Q: What does LDA give for MnPtNi₂ (R-3m, No. 166) (remark: not the ground state; doubtful: it includes the strain energy of another functional's geometry)?
A: The formation energy from the elements is 0.11 eV per atom.

Q: What does r²SCAN give for NaSr₂SiCl (P4mm, No. 99)?
A: The formation energy from the elements is -0.86 eV per atom.

Task: estimate the LDA result for MgB₂H₈ (P-3m1, No. 164).
Answer: formation energy from the elements -0.16 eV per atom

Task: estimate the r2SCAN+D3(BJ) result for rock-salt CsBr (Fm-3m).
Answer: formation energy from the elements -2.18 eV per atom
Measurements on CsBr (Pm-3m) find a formation enthalpy of -405.8 kJ/mol, or -2.103 eV/atom (298 K).

Task: estimate the PBEsol result for TaNb3Bi4 (Pmm2) (remark: doubtful: it includes the strain energy of another functional's geometry).
Answer: formation energy from the elements 0.45 eV per atom

Q: What does PBE give for spinel CdAl₂S₄ (remark: doubtful: it includes the strain energy of another functional's geometry)?
A: The formation energy from the elements is -0.95 eV per atom.

Q: What does MACE-MPA-0 (machine-learned potential) give for InAl₂P₃ (Cm, No. 8)?
A: The formation energy from the elements is -0.48 eV per atom.

Task: estimate the LDA result for MoReC₂S₂ (P2/m, No. 10).
Answer: formation energy from the elements 0.44 eV per atom

Q: What does r²SCAN give for K₂SnBrClI₄ (I4mm, No. 107)?
A: The formation energy from the elements is -1.26 eV per atom.

Task: estimate the r²SCAN result for GeSb₂Se₄ (R-3m, No. 166) (remark: doubtful: it includes the strain energy of another functional's geometry).
Answer: formation energy from the elements 0.04 eV per atom

Task: estimate the RPBE result for Pb2BiNbO6 (Amm2) (remark: doubtful: it relaxed to a cell whose proportions differ from the given one's by over 8%).
Answer: formation energy from the elements -1.58 eV per atom

Task: estimate the PBE result for NbZr₅N₆ (C2/m, No. 12).
Answer: formation energy from the elements -1.64 eV per atom

Q: What does TPSS give for Hf3ZrN2 (Amm2)?
A: The formation energy from the elements is -1.32 eV per atom.

Task: estimate the PBE result for AuAg2Bi (P-6m2).
Answer: formation energy from the elements 0.17 eV per atom

Q: What does PBE give for Li₂GeWS₆ (R3, No. 146) (remark: doubtful: it includes the strain energy of another functional's geometry)?
A: The formation energy from the elements is -0.59 eV per atom.

Task: estimate the LDA result for PbGe₂ (P-3m1, No. 164).
Answer: formation energy from the elements 0.17 eV per atom

Task: estimate the r²SCAN result for Li₂SiO₃ (Cmc2₁, No. 36).
Answer: formation energy from the elements -2.78 eV per atom
As measured, Li2SiO3 (Cmc21) has a formation enthalpy of -1649.5 kJ/mol (orthorhombic, 298.15 K).

Task: estimate the PBEsol result for Cd8Se7Te (C2/m).
Answer: formation energy from the elements -0.44 eV per atom

Task: estimate the SevenNet-l3i5 (machine-learned potential) result for NbVW₂ (Cm, No. 8).
Answer: formation energy from the elements -0.05 eV per atom

Q: What does r²SCAN give for SmAsO₄ (I4₁/a, No. 88) (remark: doubtful: it includes the strain energy of another functional's geometry)?
A: The formation energy from the elements is -2.45 eV per atom.

Task: estimate the MACE-MPA-0 (machine-learned potential) result for TiGeO4 (Pnc2).
Answer: formation energy from the elements -2.44 eV per atom

Q: What does r2SCAN+D3(BJ) give for Al₂TeSe (R3m, No. 160) (remark: doubtful: it includes the strain energy of another functional's geometry)?
A: The formation energy from the elements is -0.58 eV per atom.

Q: What does PET-MAD-S 1.6 (machine-learned potential) give for PdAuSn₈ (C222, No. 21)?
A: The formation energy from the elements is -0.06 eV per atom.

Task: estimate the r²SCAN result for InB₂N₂P (Imm2, No. 44) (remark: doubtful: it includes the strain energy of another functional's geometry).
Answer: formation energy from the elements -0.53 eV per atom

Task: estimate the LDA result for ZnPbPAs (I2₁2₁2₁, No. 24).
Answer: formation energy from the elements 0.07 eV per atom

Q: What does r²SCAN give for TaVNb₂O₁₀ (Cm, No. 8)?
A: The formation energy from the elements is -2.82 eV per atom.

Q: What does PBE give for ZnHgSe₂ (P-4m2, No. 115)?
A: The formation energy from the elements is -0.46 eV per atom.

Task: estimate the MACE-MPA-0 (machine-learned potential) result for PtCu₂Al₃ (P4/mmm, No. 123).
Answer: formation energy from the elements -0.45 eV per atom

Task: estimate the MS2 result for BaSrZr₂O₆ (Cmcm, No. 63) (remark: doubtful: it includes the strain energy of another functional's geometry).
Answer: formation energy from the elements -3.49 eV per atom

Task: estimate the PET-OMat-S (machine-learned potential) result for MoReSe₄ (P-6m2, No. 187) (remark: doubtful: it includes the strain energy of another functional's geometry).
Answer: formation energy from the elements -0.39 eV per atom

Q: What does r²SCAN give for PdPt₃Se₃Te (Pm, No. 6)?
A: The formation energy from the elements is -0.34 eV per atom.

Task: estimate the SevenNet-l3i5 (machine-learned potential) result for CsLaP₂O₇ (P4/mmm, No. 123).
Answer: formation energy from the elements -2.07 eV per atom